Calculated properties

According to optB88-vdW//r²SCAN+rVV10, the reaction MoF6 → MoF4* + F* + F* at a full inhibitor layer of butanal (bound by butanal → C4H7O* + ½ H2; 5.9 per nm²) on bare Mo(110) (1.54 nm² cell) (remark: not checked against measurements; the inhibitors move aside, over an unknown barrier; the top may be a constrained point on the way into the layer) has an ETS − E(separated reactants) of 0.36 eV.
According to ωB97M-V//r²SCAN+rVV10, the reaction Ru(tmm)(CO)3 → Ru(tmm)(CO)2* + CO (Ru(tmm)(CO)3 = tricarbonyl(trimethylenemethane)ruthenium) at a full inhibitor layer of aniline (bound by aniline → C6H6N* + H*; 2.7 per nm²) on adsorbate-free amorphous Al₂O₃ (surface cell area 1.11 nm²) (remark: not checked against measurements; an unconfirmed saddle; one patch of a glass that a learned potential made) has an ETS − E(separated reactants) of 1.39 eV, an energy barrier with respect to the adsorbed state of 2.50 eV and an increase in TS energy caused by the inhibitor, relative to the uninhibited surface, each at its best site of 1.55 eV.
At the transition-state theory on r²SCAN+rVV10 level, the reaction O-[C3H9Si]* + SiH(NMe2)3 → O-SiH(NMe2)2* + [C3H9Si]NMe2 (SiH(NMe2)3 = tris(dimethylamino)silane) at a full inhibitor layer of (dimethylamino)trimethylsilane (bound by SiMe3(NMe2) + H* → SiC3H9* + C2H7N; 0.7 per nm²) on model SiOCH: methylated a-SiO₂, 2.8 Si-CH₃ nm⁻², 1.4 OH nm⁻² (1.45 nm² supercell, gas pressure 10 Pa) (remark: not checked against measurements; from a constrained structure, not a true saddle; one patch of a glass that a learned potential made; the slab may have a lower form; with estimated vibrations) shows a log10 of the net rate per site in s⁻¹ at 150 °C, for this reaction in the absence of competing ones of -17.7, a log10 of the net rate per site in s⁻¹ at 250 °C, for this reaction in the absence of competing ones of -14.9 and a log10 of the net rate per site in s⁻¹ at 350 °C, for this reaction in the absence of competing ones of -13.1.
According to transition-state theory on optB88-vdW//r²SCAN+rVV10, the reaction Y(MeCp)3 → C18H20Y* + H* (by C-H scission; Y(MeCp)3 = tris(methylcyclopentadienyl)yttrium) at a full inhibitor layer of (dimethylamino)trimethylsilane (bound by SiMe3(NMe2) → SiC5H14N* + ½ H2; 2.0 per nm²), less one molecule per cell, on bare W(110) (1.48 nm² cell, gas at 10 Pa) (remark: not checked against measurements; assumes that the H is carried off; with estimated vibrations) has a log10 of the net rate per site in s⁻¹ at 150 °C, for this reaction in the absence of competing ones of -0.8, a log10 of the net rate per site in s⁻¹ at 250 °C, for this reaction in the absence of competing ones of 1.8 and a log10 of the net rate per site in s⁻¹ at 350 °C, for this reaction in the absence of competing ones of 3.5.
At the transition-state theory on rev-vdW-DF2//r²SCAN+rVV10 level, the reaction RuCpEt(CO)2 → Ru(C5H5)(CO)2* + Et* (RuCpEt(CO)2 = dicarbonyl(cyclopentadienyl)(ethyl)ruthenium) at a full inhibitor layer of aniline (bound by aniline → C6H6N* + ½ H2; 4.5 per nm²), less one molecule per cell, on bare TiN(100) (1.78 nm² cell, gas at 10 Pa) (remark: not checked against measurements; the product can fall back, so it assumes a further step that takes 1 s; with estimated vibrations) shows a log10 of the net rate per site in s⁻¹ at 150 °C, for this reaction in the absence of competing ones of -20.7, a log10 of the net rate per site in s⁻¹ at 250 °C, for this reaction in the absence of competing ones of -19.6 and a log10 of the net rate per site in s⁻¹ at 350 °C, for this reaction in the absence of competing ones of -18.8.
At the transition-state theory on optB88-vdW//r²SCAN+rVV10 level, the reaction Hf(NMe2)4 → C8H23HfN4* + H* (by C-H scission; Hf(NMe2)4 = tetrakis(dimethylamido)hafnium) at a full inhibitor layer of 1,3-diisopropylimidazol-2-ylidene (bound by IiPr → IiPr*; 1.3 per nm²) on pristine Cu(111) (1.48 nm² supercell, gas pressure 10 Pa) (remark: not checked against measurements; assumes that the H is carried off; with estimated vibrations) shows a log10 of the net rate per site in s⁻¹ at 150 °C, for this reaction in the absence of competing ones of -11.3, a log10 of the net rate per site in s⁻¹ at 250 °C, for this reaction in the absence of competing ones of -10.2 and a log10 of the net rate per site in s⁻¹ at 350 °C, for this reaction in the absence of competing ones of -9.4.
At the transition-state theory on rev-vdW-DF2//r²SCAN+rVV10 level, the reaction O-H* + InMe3 → O-InMe2* + CH4 (InMe3 = trimethylindium) at a full inhibitor layer of butanethiol (bound by BuSH + OH* → C4H9S* + H2O; 3.3 per nm²), less one molecule per cell, on OH-terminated amorphous HfO₂ (6.7 OH nm⁻²) (1.19 nm² supercell, gas pressure 10 Pa) (remark: not checked against measurements; one patch of a glass that a learned potential made; with estimated vibrations) shows an Ea(from adsorbed state, 250 °C) in the Arrhenius rate law of 0.68 eV, a log10 of the rate constant from the adsorbed state in s⁻¹ at 250 °C of 6.6, a base-10 logarithm of the reverse rate coefficient in s⁻¹ at 250 °C of -3.2, an Ea for desorption of the gaseous product (Arrhenius, 250 °C) of 0.04 eV, a lg(k_des/s⁻¹) for gaseous product desorption, T = 250 °C of 12.5 and a decadic logarithm of the reaction probability per incident molecule at 250 °C of -4.1.
At the rev-vdW-DF2//r²SCAN+rVV10 level, the reaction O-H* + Mo(NtBu)2(NMe2)2 → O-Mo(NtBu)2(NMe2)* + HNMe2 (Mo(NtBu)2(NMe2)2 = bis(tert-butylimido)bis(dimethylamido)molybdenum) on wurtzite CoO(0001) with 5.7 bridging OH per nm² (a model of cobalt's native oxide) (1.40 nm² cell) (remark: r2SCAN+rVV10 missed its lab check on barriers; this method nearly closes the oxide's gap) shows an energy barrier with respect to the adsorbed state of 0.22 eV and an ETS − E(separated reactants) of -1.20 eV.
At the transition-state theory on r²SCAN+rVV10 level, the reaction [C4H7O]* + HfCp2Me2 → Me* + [C4H7O]Hf(C5H5)2Me* (HfCp2Me2 = bis(cyclopentadienyl)dimethylhafnium) at a full inhibitor layer of butanal (bound by butanal → C4H7O* + ½ H2; 3.8 per nm²), less one molecule per cell, on pristine Ru(0001) (1.57 nm² supercell, gas pressure 10 Pa) (remark: not checked against measurements; from a constrained structure, not a true saddle; the product can fall back, so it assumes a further step that takes 1 s; with estimated vibrations) shows a log10 of the net rate per site in s⁻¹ at 150 °C, for this reaction in the absence of competing ones of 4.1, a log10 of the net rate per site in s⁻¹ at 250 °C, for this reaction in the absence of competing ones of 3.2 and a log10 of the net rate per site in s⁻¹ at 350 °C, for this reaction in the absence of competing ones of 0.5.
At the transition-state theory on rev-vdW-DF2//r²SCAN+rVV10 level, the reaction O-[C5H13O2Si]* + MoCl5 → O-MoCl4* + [C5H13O2Si]Cl at a full inhibitor layer of trimethoxy(propyl)silane (bound by Si(nPr)(OMe)3 + H* → SiC5H13O2* + CH4O; 2.0 per nm²), less one molecule per cell, on OH-terminated a-WO₃ (4.1 OH/nm²) as a model for tungsten native oxide (1.46 nm² supercell, gas pressure 10 Pa) (remark: not checked against measurements; an unconfirmed saddle; one patch of a glass that a learned potential made; with estimated vibrations) shows a log10 of the rate constant from the adsorbed state in s⁻¹ at 400 °C of 1.9.
According to transition-state theory on r²SCAN+rVV10, the reaction Ru(tmm)(CO)3 → Ru(tmm)(CO)2* + CO* (Ru(tmm)(CO)3 = tricarbonyl(trimethylenemethane)ruthenium) at a full inhibitor layer of aniline (bound by aniline → C6H6N* + H*; 2.7 per nm²), less one molecule per cell, on bare NiSi(010), in the setting Pnma, whose b is the shortest axis (1.13 nm² cell, gas at 10 Pa) (remark: not checked against measurements; from a constrained structure, not a true saddle; the slab has a lower form; the top may be a constrained point on the way into the layer; with estimated vibrations) has a log10 of the rate constant from the adsorbed state in s⁻¹ at 250 °C of 4.0, a base-10 logarithm of the reverse rate coefficient in s⁻¹ at 250 °C of -1.2 and a lg(rf / s⁻¹) per site, reverse reaction excluded, T = 250 °C of -2.1.
According to transition-state theory on rev-vdW-DF2//r²SCAN+rVV10, H2 adsorbed on a full inhibitor layer of butylphosphonic acid (bound by BuPO3H2 + H* → PC4H10O3* + H2; 5.1 per nm²) on H/Si(100)-(2×1) at one H per dimer atom (surface cell area 1.18 nm²) (remark: r2SCAN+rVV10 missed its lab check on layers' densities and losses) has a log10 of the rate constant for non-dissociative desorption in s⁻¹ at 150 °C of 12.4, a log10 of the rate constant for non-dissociative desorption in s⁻¹ at 250 °C of 12.3, a log10 of the rate constant for non-dissociative desorption in s⁻¹ at 350 °C of 12.2 and a log10 of the rate constant for non-dissociative desorption in s⁻¹ at 450 °C of 12.2.
At the r²SCAN+rVV10 level, the reaction MoO2Cl2 → MoOCl2* + O* at a full inhibitor layer of butanethiol (bound by BuSH → C4H9S* + ½ H2; 7.0 per nm²), less one molecule per cell, on pristine Rh(111) (surface cell area 0.99 nm²) (remark: an unconfirmed saddle; r2SCAN+rVV10's magnetism here may be an artefact; the reference layer relaxed to a lower form) shows a Bader charge of the reacting Mo atom at the transition state of 1.94 e and a Bader charge of the reacting O atom at the transition state of -0.91 e.
At the optB88-vdW//r²SCAN+rVV10 level, the reaction HfCl4 → HfCl3* + Cl* at a full inhibitor layer of butanethiol (bound by BuSH + OH* → C4H9S* + H2O; 5.5 per nm²), less one molecule per cell, on hydroxylated wurtzite ZnO(0001) (5.6 bridging OH/nm²) (surface cell area 1.44 nm²) (remark: not checked against measurements; in the adsorbed product the ligand only bridges to the surface; other bonds change too; the polar slab has an unscreened field) shows a ΔE, separated reactants → adsorbed products of -1.22 eV.
According to r²SCAN+rVV10, H2 adsorbed on Cu2O(100) with 5.6 bridging OH per nm² (a model of copper's native oxide), carrying the product of Ru(C6H6)(chd) → C12H13Ru* + H* (by C-H scission, and then H2O leaves to the gas, taking the surface's OH with it) (surface cell area 1.43 nm²) (remark: the precursor's own reaction is doubtful) has a d(H_ads–O_surf), shortest of 2.51 angstrom and a net molecular charge in the adsorbed state (Bader partitioning) of 0.00 e.
According to HSE06-D3(BJ)//r²SCAN+rVV10, the reaction Mo(cht)(CO)2* + H2 → Mo(cht)(CO)(H2)* + CO on amorphous Ta₂O₅ with 4.7 OH per nm² on which Mo(cht)(CO)₃ has adsorbed as Mo(cht)(CO)₂* with release of CO (surface cell area 1.27 nm²) (remark: not checked against measurements; one patch of a glass that a learned potential made; the slab has a lower form) has a ΔE, separated reactants → adsorbed products of 0.85 eV, an overall energy change of reaction from isolated reactants to isolated products of 1.32 eV and an energy of desorption of the volatile product of 0.47 eV.
At the transition-state theory on HSE06-D3(BJ)//r²SCAN+rVV10 (no better than guessing on published processes) level, the initial uptake of SnCl4 with no inhibitor on H-terminated Si(100)-(2×1) (one H per dimer atom) vs. a-SiO₂ (4.1 OH/nm²) (at 10 Pa precursor) (remark: r2SCAN+rVV10 missed its lab check on sticking probabilities; first steps on ideal surfaces, not a film's selectivity; one patch of a glass that a learned potential made; the slab has a lower form; this approach missed its lab check on selectivity; uptake on H-terminated Si is rough; uptake on SiO2 may be too low) shows a log10(uptake rate on H-terminated Si / uptake rate on SiO₂) at 250 °C of -5.4, a log10(uptake rate on H-terminated Si / uptake rate on SiO₂) at 400 °C of -3.9 and a log10(uptake rate on H-terminated Si / uptake rate on SiO₂) at 550 °C of -3.0.
According to optB88-vdW//r²SCAN+rVV10, the reaction [C4H12NSi]* + Hf(NMe2)4 → NMe2* + [C4H12NSi]Hf(NMe2)3* (Hf(NMe2)4 = tetrakis(dimethylamido)hafnium) at a full inhibitor layer of (dimethylamino)trimethylsilane (bound by SiMe3(NMe2) → SiC4H12N* + CH3*; 1.1 per nm²) on bare WC(0001), ending in W (0.88 nm² cell) (remark: not checked against measurements; from a constrained structure, not a true saddle) has an ETS − E(separated reactants) of 2.43 eV and an energy barrier with respect to the adsorbed state of 3.65 eV.
At the transition-state theory on optB88-vdW//r²SCAN+rVV10 level, H2 adsorbed on amorphous MoO₃ with 4.1 OH per nm² (a model of molybdenum's native oxide) on which MoF₆ has reacted with a surface O-H* to give O-MoF₅* and HF (surface cell area 1.46 nm²) (remark: not checked against measurements; one patch of a glass that a learned potential made; the precursor's own reaction is doubtful) shows an Arrhenius activation energy for molecular desorption (250 °C) of 0.02 eV, a log10 of the rate constant for non-dissociative desorption in s⁻¹ at 150 °C of 12.2, a log10 of the rate constant for non-dissociative desorption in s⁻¹ at 250 °C of 12.3, a log10 of the rate constant for non-dissociative desorption in s⁻¹ at 350 °C of 12.3 and a log10 of the rate constant for non-dissociative desorption in s⁻¹ at 450 °C of 12.3.
At the transition-state theory on optB88-vdW//r²SCAN+rVV10 level, the reaction butanal → C4H7O* + H* (by C-H scission, with the H going to the surface's N) on bare cubic TaN(100), distorted (1.54 nm² cell, gas at 10 Pa) (remark: r2SCAN+rVV10 missed its lab check on sticking probabilities; a bond of the adsorbed molecule is much longer than in the gas; its electronic state is in doubt; the ideal slab's distortion is peculiar to this cell; the product can fall back, so it assumes a further step that takes 1 s) shows a log10 of the net rate per site in s⁻¹ at 150 °C, for this reaction in the absence of competing ones of -13.3, a log10 of the net rate per site in s⁻¹ at 250 °C, for this reaction in the absence of competing ones of -10.9, a log10 of the net rate per site in s⁻¹ at 350 °C, for this reaction in the absence of competing ones of -9.3 and a log10 of the net rate per site in s⁻¹ at 450 °C, for this reaction in the absence of competing ones of -8.2.
According to transition-state theory on HSE06-D3(BJ)//r²SCAN+rVV10, the reaction O-[C3H9Si]* + MoCl5 → O-MoCl4* + [C3H9Si]Cl at a full inhibitor layer of (dimethylamino)trimethylsilane (bound by SiMe3(NMe2) + H* → SiC3H9* + C2H7N; 3.3 per nm²), less one molecule per cell, on Si₀.₅Ge₀.₅(100) with OH on each dimer's Si and H on its Ge, on alternate sides of the row (1.22 nm² supercell, gas pressure 10 Pa) (remark: not checked against measurements; an electron may have moved between the precursor and the surface; its electronic state is in doubt; one random arrangement of the alloy; with estimated vibrations) has a log10 of the rate constant from the adsorbed state in s⁻¹ at 400 °C of -5.1.
According to RPBE//r²SCAN+rVV10, the reaction Ru(EtCp)2 → C14H17Ru* + H* (by C-H scission; Ru(EtCp)2 = bis(ethylcyclopentadienyl)ruthenium) on bare NiAl(110) slab (surface cell area 0.92 nm²) (remark: r2SCAN+rVV10 missed its lab check on barriers; crowded by its periodic images) has an energy barrier with respect to the adsorbed state of 1.25 eV and an ETS − E(separated reactants) of 1.64 eV.
At the rev-vdW-DF2//r²SCAN+rVV10 level, the reaction O-H* + HfCp(NMe2)3 → O-Hf(NMe2)3* + CpH (HfCp(NMe2)3 = (cyclopentadienyl)tris(dimethylamido)hafnium) on hydroxylated hexagonal La₂O₃(0001) (10.0 OH/nm²) (surface cell area 1.20 nm²) (remark: r2SCAN+rVV10 missed its lab check on barriers; a lower path may exist; other bonds change too; the slab has a lower form; the surface has many forms, and lower ones may exist) shows an ETS − E(separated reactants) of -0.40 eV.